Simulation summary

[HSE06@PBE] SbI3 [No. 173], ε = -3.6% along [11-20], all other strain components zero: calculated smallest direct gap = 2.327 eV [lab value: unstrained SbI3 (R-3): band gap 2.3 eV]
[DFT (PBE)] In2GaAlSe6 [R3], +3% uniaxial strain along [0001] (remark: doubtful): density of states within about 0.2 eV of the Fermi level = 0.022 states/eV per atom
[PBE+D3] ZnHgTe2 [No. 156] (remark: doubtful: so small a gap may close between the k-points): calculated band gap = 0.09 eV
[PET-MAD-S 1.6 (machine-learned potential)] HfWGeSiO8 [P-1]: lowest optical phonon at the zone centre (negative if imaginary) = 119.8 cm⁻¹
[PET-OMat-S (machine-learned potential)] PtTe [No. 186]: energy relative to the R-3m structure = 245.0 meV/atom
[PET-OMAD-S (machine-learned potential)] SnSi2Ge3 [P3m1] (remark: without LO-TO splitting): top optical phonon = 374 cm⁻¹
[GFN1-xTB (tight binding)] Ni2PtCoSi4 [No. 6] (remark: doubtful: it relaxed to a cell whose proportions differ from the given one's by over 8%): volume = 13.9 Å³ per atom
[DFT (PBEsol)] GaB3PSb2As [No. 6]: volume = 17.0 Å³ per atom
[DFT (PBEsol)] Ni9Fe2Mn [No. 164]: net moment = 1.20 μB per atom
[DFT (PBEsol)] ThCr2Si2-type BaPd2As2 [I4/mmm]: energy of formation = -0.76 eV per atom
[DFT (PBE)] Al3B5Ge [Amm2]: density of states within about 0.2 eV of the Fermi level = 0.194 states/eV per atom
[optB86b-vdW] ScMn6Sn6 [P6/mmm], no spin (remark: doubtful: it includes the strain energy of another functional's geometry): energy relative to the ferromagnetic start = 415.0 meV per Mn atom